Formula; Symmetry; Theory; DOS at the Fermi level [per eV per atom]
RhWB; Cmcm, no. 63; r²SCAN; 0.56
Bi₂In₃Mg₈; Cmmm, no. 65; r²SCAN; 0.32
Ga₈Cu₃Ni₂; Cmmm, no. 65; r²SCAN; 0.28
GaIrMg₂; P6₃/mmc, no. 194; r²SCAN; 0.52
Rh₄MnCa₂P₃; P-4m2, no. 115; r²SCAN; 0.35
CuRu₅V₄; P4/mmm, no. 123; r²SCAN; 0.64
Ca2Rh3GaSi4; P-4m2; r²SCAN; 0.51
PdAu2Bi; Pmmn; r²SCAN; 0.30
In₇Mg₂; P-31m, no. 162; r²SCAN; 0.39
Al₃Nb₄Y₂N₃; C2/c, no. 15; r²SCAN; 0.47
Al₂Ni₄LaCa₂; C2/m, no. 12; r²SCAN; 0.60
CuBa₂As₂; C2/m, no. 12; r2SCAN+rVV10; 0.012
FeLi₇N₄; P2₁/m, no. 11; r²SCAN; 0.17
Zn₂PtSr₃; Pnma, no. 62; r²SCAN; 0.67
CrCuK₂S₄; Fddd, no. 70; r2SCAN+rVV10; 0.45
Ni3As2Se2; C2/m; r²SCAN; 0.56
CuZrSc₂; P4/mmm, no. 123; r²SCAN; 0.94
SnRuLa; Pnma, no. 62; r²SCAN; 0.66
Pt₆Mg₅Ge; Cmmm, no. 65; r²SCAN; 0.22
NiFeTi₂; Fm-3m, no. 225; r²SCAN; 1.13
MnCaNaBr₆; P312, no. 149; r2SCAN+U+rVV10; 0.74
TiHfC; Pmmn, no. 59; r²SCAN; 0.55
Zn₄AuCu₅; P4/mmm, no. 123; r²SCAN; 0.25
ZnRh₄Ni₂; C2/m, no. 12; r²SCAN; 0.97